DFT results

The reaction N-H* + N-TiCl3* → (N)2TiCl2* + HCl (later ligand exchange; following N-H* + TiCl4 → N-TiCl3* + HCl; the grafted Ti is bonded to one N and two NH of the surface) on TiN(111), with a full layer of NH in the places of the next N (0.93 nm² surface cell) was studied in RPBE//r2SCAN+rVV10 (remark: r2SCAN+rVV10 missed its lab check on barriers), where its barrier height with respect to an intermediate equals 0.48 eV, its Ea,rev (from an intermediate) equals 0.25 eV and its effective energy barrier including the desorption step (largest climb from any state to any later state) equals 0.48 eV.
The reaction Al-N + H2 → Al-H + H-N of one molecule with one Al-N bond in amorphous AlN (at the bond with the lowest transition state found) was studied in r2SCAN+rVV10 (remark: barely checked against measurements; a learned potential made the glass; probably about 0.2 eV too low, to judge by coupled cluster on molecules; the search is unsure in glasses with a metal; the molecule may have easier ways to react), where its E_act with respect to the molecule's most favorable state next to the bond equals 0.32 eV.
The reaction SiH2* → SiH* + H* (decomposition of an adsorbed fragment; the group's H moves to a surface Si atom that is bonded to its site) bridging neighbouring atoms of two dimers in one row (Si and Si) on otherwise clean Si(001)-2×1 with an in-plane strain of −3.0% (2.22 nm² surface cell) was studied in RPBE//r2SCAN+rVV10 (remark: r2SCAN+rVV10 missed its lab check on barriers; a spin crossing wasn't calculated; a state with two lone dangling bonds may have a lower, spin-polarized form), where its activation energy equals 0.78 eV.
The reaction SiH3Cl(g) → SiH3* + Cl* (dissociative adsorption) at neighbouring atoms of two dimers in one row (bare Ge and bare Ge) on otherwise H-covered Si(001)-2×1 (2.36 nm² cell) was studied in HSE06-D3(BJ)//r2SCAN+rVV10 (remark: r2SCAN+rVV10 missed its lab check on barriers), where its forward reaction barrier from the adsorbed state equals 0.08 eV, its ΔETS with reactants at infinite separation as reference equals -0.45 eV, its reverse barrier equals 1.66 eV and its overall energy barrier (largest rise from any state to a later one) equals 0.08 eV.
The reaction HfCl4 → HfCl3* + Cl* on amorphous HfO2 with 6.7 OH per nm² (1.19 nm² cell) was studied in optB88-vdW//r2SCAN+rVV10 (remark: r2SCAN+rVV10 missed its lab check on barriers; one patch of a glass that a learned potential made), where its transition-state energy relative to the adsorbed state equals 0.59 eV and its ΔE‡ relative to the separated reactants equals -2.00 eV.
Within HSE06-D3(BJ)//r2SCAN+rVV10, the etch step (*O)3Si(OH) + HF(g) + HF(g) → (*O)3SiF + HF(g) + H2O(g) (HF replacing OH, with a second HF as the proton's relay) on SiO₂ (amorphous, free surface OH: 1.4 nm⁻²) (initial d(Si-O) = 1.62, 1.64, 1.64, 1.66 Å at the reacting Si, 1.62 Å bond broken, cell area 1.45 nm²) (remark: r2SCAN+rVV10 missed its lab check on barriers; one patch of a glass that a learned potential made; one site of one small amorphous model; other bonds change too; the surface is metastable, as it has a lower form) is found to have a ΔE‡ relative to the adsorbed reactants of 0.71 eV, a saddle-point energy relative to the separated-reactant asymptote of -0.19 eV, an activation energy of the reverse reaction starting from the adsorbed products of 0.92 eV and an overall Ea (max. rise from any state to a later one, incl. desorption) of 0.72 eV.
The reaction N-SiH2Cl* + NH3 → N-SiH2(NH2)* + HCl (co-reactant's ligand exchange; following N-H* + SiH2Cl2 → N-SiH2Cl* + HCl; the grafted Si is bonded to one NH of the surface) on β-Si₃N₄(0001), surface coverage 6.0 NH₂ nm⁻² and 6.0 NH nm⁻² (1.50 nm² surface cell) was studied in RPBE//r2SCAN+rVV10 (remark: r2SCAN+rVV10 missed its lab check on barriers), where its forward reaction barrier from the adsorbed state equals 0.59 eV, its ΔETS with reactants at infinite separation as reference equals 0.58 eV, its Ea,rev (from an intermediate) equals 0.10 eV and its effective energy barrier including the desorption step (largest climb from any state to any later state) equals 0.73 eV.
Within HSE06-D3(BJ)//r2SCAN+rVV10, the reaction CH3* + H* → CH4(g) (recombinative desorption) at an atom of a step's edge and the lower terrace's nearest (C-CH3 and Si-H) on otherwise hydrogen-terminated 4H-SiC(0001) surface with steps one bilayer high (2.62 nm² surface cell) (remark: r2SCAN+rVV10 missed its lab check on barriers; a state with two lone dangling bonds may have a lower, spin-polarized form) is found to have an activation energy of 3.51 eV and a reverse reaction barrier relative to the adsorbed product state of 0.98 eV.
Within RPBE//r2SCAN+rVV10, the reaction Ru(EtCp)2 → Ru(EtCp)* + EtCp* (Ru(EtCp)2 = bis(ethylcyclopentadienyl)ruthenium) on Ru(0001) surface with a full monolayer of hydrogen adsorbed at fcc sites (1.01 nm² supercell) (remark: r2SCAN+rVV10 missed its lab check on barriers; crowded by its periodic images; the saddle may be that of another motion) is found to have a transition-state energy relative to the adsorbed state of 2.92 eV and a ΔE‡ relative to the separated reactants of 3.20 eV.
Within ωB97M-V//r2SCAN+rVV10, the reaction MoO2(acac)2 → MoO2(acac)* + acac* (MoO2(acac)2 = bis(acetylacetonato)dioxomolybdenum) on amorphous WO3 with 4.1 OH per nm² (a model of tungsten's native oxide) (1.46 nm² cell) (remark: r2SCAN+rVV10 missed its lab check on barriers; from a constrained structure, not a true saddle; one patch of a glass that a learned potential made) is found to have a transition-state energy relative to the adsorbed state of 1.72 eV and a ΔE‡ relative to the separated reactants of 0.31 eV.
Within rev-vdW-DF2//r2SCAN+rVV10, the reaction SiH4(g) + H* → SiH3* + H2(g) (exchange with a surface group; the molecule's H atom bonds to the surface group's H atom, and the rest of the molecule stays on the surface) at a surface P atom on H:InP(001)-2×2 (one H atom per surface dimer, 1.39 nm² supercell) (remark: not checked against measurements) is found to have a forward reaction barrier from the adsorbed state of 1.46 eV, a ΔETS with reactants at infinite separation as reference of 1.20 eV, a reverse reaction barrier relative to the adsorbed product state of 1.02 eV and an effective energy barrier including the desorption step (largest climb from any state to any later state) of 1.46 eV.